Simulation summary

When a neutral V vacancy in Al2VO4 (space group Imma) (V-rich) is calculated with r2SCAN+U, the formation energy E_f is 0.5 eV.
When Bi3Se4 (space group R-3m, rhombohedral) is calculated with r2SCAN+D4, the computed bandgap energy is 0.0 eV.
We ran r2SCAN meta-GGA on MgTaIrZn(331) surface (space group F-43m, cubic) (remark: may be polar) and found that its surface energy σ is 2.1 J/m².
When Cs2Ga2O(BO3)2 (space group P2_1/c, monoclinic) is calculated with HSE06 hybrid DFT, the computed minimum direct band gap is 5.74 eV.
When Cs2MgSiS4 (space group P2/c, monoclinic) is calculated with HSE06 hybrid DFT, the net magnetization is 0.0 Bohr magnetons per atom.
Experiment gives Ta4AlC3 (P63/mmc) a density of 13.18 g/cm³. When Ta4AlC3 (space group P6_3/mmc, hexagonal) is calculated with r2SCAN meta-GGA, the ρ is 12.79 g/cc, the formation energy with respect to competing phases is 4 meV per atom, the atomization energy per atom is 7.90 eV per atom and the DOS at EF is 0.35 per eV per atom.
We ran r2SCAN meta-GGA on the (110) surface of FeCo3Al2 (space group P4/mmm) and found that its COOH adsorption energy using the regularized-restored SCAN (r²SCAN) functional is -1.48 eV, its HCOO adsorption energy using the regularized-restored SCAN (r²SCAN) functional is -1.77 eV and its COOH adsorption energy minus HCOO adsorption energy with the r2SCAN meta-GGA functional is 0.29 eV.
Experiment gives As2Te2Se (amorphous) an optical gap of 1.2 eV (absorption gap extrapolated to 0 K). When As2Te2Se (space group R-3m, rhombohedral) is calculated with G₀W₀@r2SCAN, the one-shot GW band gap is 0.68 eV.
When MgCd3Sb8Si2Br16(10-13) surface (space group P3m1, trigonal) is calculated with r2SCAN+rVV10 (remark: may be polar), the surface energy σ is 0.3 J/m².
When Cs6RbSiAs7S15 (space group P1, triclinic) is calculated with r2SCAN meta-GGA, the average volume per atom is 33 Å3/atom.
We ran r2SCAN+U on Cu(NO3)2 (space group Cmc21) and found that its G-modulus is 10 GPa and its Young's modulus E is 25 GPa.
When Cu3Zn2TaO6 (space group C2/m) is calculated with the study of doping limits (r2SCAN, against HSE06's band edges), the p-type pinning level E_pin − E_VBM is 0.09 eV and the upper limit of the Fermi level under n-type doping, measured down from the CBM is 1.72 eV.